Computed values

| Formula | Symmetry | System | Functional | Remark | net spin moment [μ_B/atom] |
|---|---|---|---|---|---|
| RuCeAsO | P4/nmm, No. 129 | - | PBEsol+SOC | - | 0.14 |
| NiMnSc2O6 | P2_1/c, No. 14 | (010) facet, 8.0 Å film | r²SCAN | not the ground state | 0.50 |
| Ni2PdPt | R3m, No. 160 | (11-20) facet, 6.7 Å film | GGA-PBEsol | - | 0.54 |
| CdCo2F6 | P-31m | (10-11) surface, 13.2 Å film | r²SCAN | - | 0.67 |
| Tb2O3 | P-3m1, No. 164 | (0001) facet, 5.8 Å film | rMS-RPBEl | - | 2.40 |
| Mo6FeVB8 | Cm, No. 8 | - | r²SCAN | - | 0.19 |
| Ni3Co3V | P6_3/m, No. 176 | (0001) facet, 10.0 Å film | r²SCAN+rVV10 | doubtful | 0.73 |
| orthorhombic CuGeO3 | - | atomically thin sheet, 2 layers | SCAN+rVV10 | not the ground state | 0.20 |
| CoIr2Ru | I4/mmm, No. 139 | (100) facet, 3.7 Å film | HSE | - | 1.06 |
| Pt3CoFe4 | I4/mmm, No. 139 | (100) facet, 3.8 Å film | HISS | doubtful: the cells may be in different spin or electronic states, so their differences needn't come from the stated change | 2.17 |
| InPu | P4/mmm, No. 123 | (101) facet, 10.5 Å film | PBEsol+SOC | doubtful: the cells may be in different spin or electronic states, so their differences needn't come from the stated change | 2.67 |
| Co2Cu5 | Immm | (100) surface, 4.9 Å film | GGA-PBEsol | - | 0.48 |
| CrTi3N4 | R-3m, No. 166 | (11-20) facet, 7.4 Å film | r²SCAN | - | 0.43 |
| Pt2CoZr | - | (100)-oriented film, about 8 Å thick ({110} on the underlying tetragonal axes), with Fe for the outermost Co | GGA-PBEsol | - | 0.45 |
| Rb2LiCrI6 | P-3m1 | (10-10) surface, 13.6 Å film | DFT-LDA | - | 0.30 |
| Ni8Nb | I4/mmm, No. 139 | (100) facet, 11.2 Å film | GGA-PBEsol | - | 0.24 |
| B20 MnSi | - | (001) facet, 4.5 Å film | r²SCAN | - | 1.28 |
| MnCaF6 | C2/m, No. 12 | (100) facet, 7.8 Å film | r²SCAN | - | 0.38 |
| CrTa2S5Se | Cm, No. 8 | atomically thin sheet, 2 layers | HISS | - | 0.22 |
| NiPt6Co5 | Immm, No. 71 | (001) facet, 16.9 Å film | GGA-PBEsol | - | 1.06 |
| Ni2RuCoSi2 | Pmn2_1, No. 31 | - | HSE | - | 0.27 |
| Ti2VSn2S10 | C2/m | sheet, 1 layer | HSEsol | - | 0.07 |
| Pt3V2Se5Te5 | Cm, No. 8 | atomically thin sheet, 2 layers | rVV10 | - | 0.12 |
| TaCrGaC | P-3m1 | (11-20) surface, 4.5 Å film | GGA-PBEsol | - | 0.07 |